tetragonal InGaP2(001) [zincblende (100)]/cubic GaAs(100) junction, lattice match 2 / r²SCAN+rVV10 / work of separation W_sep: 2.38 J/m2 / shortest nearest-neighbor distance across the interface: 2.37 Å / interface dipole: -0.378 eV
trigonal CaI2(0001)/cubic Si(111) heterointerface / r²SCAN+rVV10 with HSE06 band edges / valence band step from Si to CaI2: -1.82 eV / conduction band step from Si to CaI2: 1.34 eV
Al2Si8C9O (Cm, #8) / r²SCAN+rVV10 / calculated electronic band gap: 2.5 eV
bcc Mo(110)/tetragonal Cu2ZnGeSe4(001) junction / r²SCAN+rVV10 / shortest nearest-neighbor distance across the interface: 2.53 Å / interface dipole: -0.0724 eV
junction between In0.1875Ga0.8125As0.625Sb0.375 and Al0.5Ga0.5As0.25Sb0.75 grown on Al0.5Ga0.5As0.25Sb0.75(001) / HSE06 with spin–orbit coupling / conduction band step from In0.1875Ga0.8125As0.625Sb0.375 to Al0.5Ga0.5As0.25Sb0.75: 0.817 eV / valence band step from Al0.5Ga0.5As0.25Sb0.75 to In0.1875Ga0.8125As0.625Sb0.375: 0.118 eV / calculated band gap Eg of In0.1875Ga0.8125As0.625Sb0.375: 0.322 eV / calculated band gap Eg of Al0.5Ga0.5As0.25Sb0.75: 1.26 eV
β-SiB3(110)/enargite-type Cu3PSe4(010) heterointerface / r²SCAN+rVV10 with HSE06 band edges / valence band step from Cu3PSe4 to SiB3: -0.877 eV / conduction band step from Cu3PSe4 to SiB3: 0.241 eV
Mg(10-10)/MoTe2 monolayer contact / r²SCAN+rVV10 with HSE06 band edges (remark: this method failed a lab check: a barrier's change between two contacts, against spectra) / n-SBH: 0.412 eV / p-SBH: 0.964 eV
zincblende GaP / DFT (r2SCAN) / epitaxial strain on silicon (001) at the optimal symmetry-conserving lattice match: 0.1 % / minimum coincidence cell area A_min on Si(001) (misfit ≤ 2%): 15 Å² / misfit strain ε on Si(001) (optimal simple match with symmetry preserved): 0.1 % / misfit strain for the best simple lattice match to Si(001): 0.1 %